rhombohedral lanthanum aluminium oxide, cobalt at the aluminum position, M_tot = 1 μ_B at q = +1, M_tot = 0 μ_B at q = 0
functional: r²SCAN
remark: this method missed its lab check
transition level ε(+/0) measured from the VBM: 0.68 eV
transition level ε(+/0) measured down from the CBM: 3.71 eV

cubic Sc2O3 (space group Ia-3), interstitial Ni
functional: HSE06
nearest-neighbour Ni–O distance, charge state +4: 1.88 Å
nearest-neighbour Ni–O distance, charge state +3: 1.90 Å
nearest-neighbour Ni–O distance, charge state +2: 2.07 Å
nearest-neighbour Ni–O distance, charge state +1: 2.09 Å
nearest-neighbour Ni–O distance, charge state 0: 1.87 Å

bare anatase TiO2(101), reaction AlMe3 → AlMe2* + Me* (dissociative adsorption), 1.16 nm² cell
functional: RPBE//r2SCAN+rVV10
remark: not checked against measurements
E(pre-reaction complex) − E(surface) − E(gas-phase reactant): -0.39 eV
product energy relative to the isolated reactants: -0.38 eV
E_product − E_separated reactants at the lowest-energy site found: -0.34 eV

hafnium(IV) silicate (space group I41/amd), boron at the silicon position next to nitrogen at the oxygen position, charge -1, spin 1/2, about Cs symmetry, nucleus: O with 1 Si at 1.62 Å and 2 Hf at 2.11 to 2.25 Å, 2.88 Å from the atom with the most spin, mean of 2 alike
functional: HSE06
¹⁷O Fermi contact term: -6.23 MHz
axial component of the ¹⁷O hyperfine tensor, (A∥ − A_iso)/2: -2.72 MHz
spin density integrated over the atom's Voronoi cell: 0.016 electrons
local s-channel spin population (PAW-sphere projection): 0.001 electrons
Np↑ − Np↓ in the atom's PAW sphere: 0.012 electrons

reaction [As(C2H4NO2)(OH)2] + H2O ⇌ [As(C2H4NO2)(OH)3]⁻ + H⁺ in aqueous solution, ligand, in any protonation state: glycinate
functional: LC-ωPBE-D3(BJ)/SMD//B3LYP-D4 with no outer waters and a literature proton hydration energy
remark: the same calculation in ωB97M-V/SMD missed its lab check; the method's mean absolute error on like measurements is 4.1 log units
−log Ka at 25 °C: 10.5

SiH3(NMe2) adsorbed on Si(111), with one OH on each top Si atom, 0.87 intact molecules per nm²
functional: rev-vdW-DF2//r2SCAN+rVV10
remark: not checked against measurements; an idealized termination
adsorption energy (negative if bound): -0.57 eV

elementary step SiBrN(CH3)2* → N(CH3)2* + SiBr* over the Si termination of C49-TiSi2(021) indexed with a < c < b
functional: optB88-vdW//rev-vdW-DF2
remark: not checked against measurements
ΔE_rxn (species adsorbed separately): -0.35 eV

Ag-doped polar orthorhombic HfO2 (Pca2₁) with Ag on 6.25% of cation sites and charge-compensating vacancies on 4.69% of O sites, 0 GPa, one Hf30Ag2O61 quasirandom supercell, spatially uniform +P to −P switching, tetragonal pathway
functional: r2SCAN+rVV10
remark: not checked against measurements; the tetragonal structure is no minimum here, so the path may pass by others
polarization switching barrier: 30.5 meV per formula unit
relative energy of the reversed state (initial state = 0, dopants not redistributed): 14.0 meV per formula unit
½ΔP on switching, c-axis component: 39.8 μC/cm²

TiN(001)–amorphous SiO2–TiN(001) junction with O added at an areal density of 1.7 nm⁻², Ti atom (bonded to 1 O at 1.92 Å and 4 N at 1.99 to 2.33 Å; 2.3 Å from the defect's centre; 0.3 Å outside the electrode's outer plane) at an N vacancy (in the electrode's outer plane) in a stack
functional: r²SCAN
remark: one small model of the interface
Bader charge on Ti in the ground state: 1.85 e

amorphous multicomponent oxide with In, Ga and Zn cations in a mole ratio of 2:1:3, O atom (bonded to 2 Ga and 1 Zn; 3.83 Å from the defect) at interstitial H (charge -1; as a hydroxyl; nearest metals Zn at 2.5 Å, Zn at 2.6 Å, Zn at 2.6 Å, Ga at 2.7 Å and In at 2.7 Å)
functional: r²SCAN
remark: not checked against measurements; a learned potential made the glass; it may ionize in a larger cell; metals trap two of the electrons, and in HSE06 such forms are almost never as stable as charge +1; without the cell's charged background, about 0.2 eV higher per unit of positive charge; with the core hole its sign may differ
initial-state chemical shift of the O 1s binding energy from its mean in the defect-free film: 0.39 eV
change in the atom's initial-state O 1s binding energy on introducing the defect: 0.06 eV

amorphous In-Zn oxide (In:Zn = 1:2), O atom (bonded to 3 In and 1 Zn at 1.90 to 2.21 Å), defect-free, quenched sample 5
functional: r²SCAN
remark: such values missed their lab check; a learned potential made the glass
C_Q(¹⁷O): -2.42 MHz
EFG tensor asymmetry: 0.38

*RhH(CO)4 → *Rh(CO)4 + *H on Rh(111) predosed with hydrogen to 9.9 atoms nm⁻², supercell area of 1.01 nm²
functional: rev-vdW-DF2
remark: this method missed its lab check on clean surfaces' barriers; the clean surface's value is doubtful
transition-state destabilisation relative to the clean surface, both energies referenced to the gas (positive = less stable): 0.30 eV

F-modified Mo(110) (3.6 F nm⁻² added to the bare surface), recoil ejection of F from the surface, F knocked outward at 0° to the surface normal, no atom higher, 3 F-Mo bonds to the substrate, 0.84 nm² supercell at 0 K
functional: r2SCAN molecular dynamics
remark: this method missed its lab check on differences between elements' cohesive energies; the fragment may still share charge with the slab where its flight was stopped; from the kinematics of one elastic head-on hit from behind, so not a sputtering threshold
lowest helium ion kinetic energy that can impart the threshold recoil: 9.65 eV
lowest neon ion kinetic energy that can impart the threshold recoil: 5.55 eV
lowest argon ion kinetic energy that can impart the threshold recoil: 6.35 eV
lowest krypton ion kinetic energy that can impart the threshold recoil: 9.20 eV
lowest xenon ion kinetic energy that can impart the threshold recoil: 12.6 eV
electron energy Ee required to produce the threshold recoil in a head-on elastic collision: 46.0 keV

interstitially incorporated C close to where the Al2O3 film meets the 4H-SiC(0001) substrate, Al2O3/4H-SiC interface #2 (C-face, (000-1)), 1.7 Å on the amorphous Al2O3 side, neighbours 1 Al + 2 O for q = 0 and 2 Al + 1 O for q = -4
functional: HSE06
remark: one site in one model; includes a wider rearrangement of the stack; involves a charge that breaks a bond of the interface's own; the defect moves or rebonds away from this site; not converged with the cell's size; this method missed its lab check
effective Hubbard correlation energy U of the defect at charge -3: -1.17 eV

monoclinic zirconium(IV) oxide, chlorine at the oxygen position next to gallium at the zirconium position, charge-state-specific ground-state geometry
functional: HSE06
remark: not checked against measurements
lowest principal elastic dipole moment at charge 0 (positive sign: defect expands the lattice): -2.0 eV
second-largest principal component of the elastic dipole tensor for charge state 0 (positive if the defect expands the lattice): 10.6 eV
largest principal value of the elastic dipole tensor in charge state 0 (positive for lattice expansion): 16.0 eV

gaseous MgCp(tBu), name: (tert-butyl)(cyclopentadienyl)magnesium
functional: G0W0@ωB97X-D3(BJ)//ωB97X-D3(BJ)
remark: not checked against measurements
IE of occupied level 8, numbered from the top with degenerate levels merged: 13.8 eV
IE of occupied level 9, numbered from the top with degenerate levels merged: 14.5 eV
IE of occupied level 10, numbered from the top with degenerate levels merged: 14.9 eV
IE of occupied level 11, numbered from the top with degenerate levels merged: 17.3 eV
IE of occupied level 12, numbered from the top with degenerate levels merged: 17.6 eV
IE of occupied level 13, numbered from the top with degenerate levels merged: 18.1 eV

ZnO (wurtzite), Y content 12.5% of cation sites, compensating cation vacancies 6.25% of cation sites, no applied stress, one SQS realization with cell contents Zn39Y6O48
functional: r2SCAN+rVV10
remark: not checked against measurements
ε11^S (static, ⊥ c): 11.27
static relative permittivity εr along c at constant strain: 10.82

a-InGaO (In:Ga = 2:1), In atom (bonded to 6 O at 2.12 to 2.33 Å), melt-quench model no. 4, without defects
functional: r²SCAN
remark: such values missed their lab check, which had only other elements; a learned potential made the glass
indium-115 quadrupolar coupling C_Q: -133 MHz
EFG tensor asymmetry: 0.53

a-InGaO (In:Ga = 1:5), 60 Ga atoms, melt-quench model no. 3, without defects
functional: r²SCAN
remark: such values missed their lab check; a learned potential made the glass
⁷¹Ga C_Q magnitude averaged over all sites: 17.1 MHz
site-averaged magnitude of the ⁷¹Ga NMR quadrupolar coupling C_Q (39 sites with 4 O in the first coordination shell): 17.0 MHz
site-averaged magnitude of the ⁷¹Ga NMR quadrupolar coupling C_Q (20 sites with 5 O in the first coordination shell): 17.1 MHz

a-InZnO (In:Zn = 5:1), O atom (bonded to 4 In; 3.01 Å from the defect) at an O vacancy holding two H (charge 0; as two H on metals; the missing O was bonded to 3 In; nearest metals In at 2.0 Å, In at 2.1 Å, In at 2.2 Å, In at 3.3 Å and Zn at 3.3 Å)
functional: LAK on r2SCAN geometries
remark: such values missed their lab check; a learned potential made the glass
C_Q(¹⁷O): 1.78 MHz

α-cristobalite SiO2(101) with single silanols (one OH per surface Si) at 4.9 per nm², reaction O-SiMe3* + Zr(NMe2)4 → O-Zr(NMe2)3* + SiMe3(NMe2) (inhibitor's displacement; following O-H* + SiMe3(NMe2) → O-SiMe3* + HNMe2; the grafted Si is bonded to one O of the surface), 1.63 nm² supercell
functional: r2SCAN+rVV10
remark: not checked against measurements
adsorption energy before reaction, E(adsorbed) − E(separated): -1.03 eV
best-site reaction energy including product desorption, from separated reactants to separated products (best of the sites found): -0.89 eV

amorphous In-Ga-Zn oxide (In:Ga:Zn = 1:1:4), 12 In atoms, defect-free, quenched sample 6
functional: r²SCAN
remark: not checked against measurements; a learned potential made the glass
standard deviation of the initial-state In 1s core-level shift across atoms: 0.23 eV
minimum minus mean In 1s binding energy in the initial-state approximation: -0.49 eV
maximum ΔEB(In 1s) (initial-state, relative to the atoms' mean): 0.35 eV

reaction 7 Al(CH3CH(CH2)CH3)3(g) + Zr(N(CH3)2)4(g) → ZrAl3(s) + 4 Al(CH3CH(CH2)CH3)2(N(CH3)2)(g) + 13 CH3C(CH2)CH3(g) + 13/2 H2(g)
functional: rev-vdW-DF2
remark: this method missed its lab check, putting depositions too far uphill
E_elec(products) − E_elec(reactants): 7.23 eV
reaction free energy at 200 °C with each gas at 1 bar: -5.13 eV
reaction free energy at 300 °C with each gas at 1 bar: -7.34 eV
reaction free energy at 400 °C with each gas at 1 bar: -9.55 eV

reaction Ir(C2H4)2(acac)(g) + 43/2 O3(g) → Ir(s) + 7 CO2(g) + 2 CO(g) + 43/2 O2(g) + 15/2 H2O(g), acac: acetylacetonate
functional: CCSD(T) with measured sublimation enthalpies
ΔH(298 K) of reaction: -80.45 eV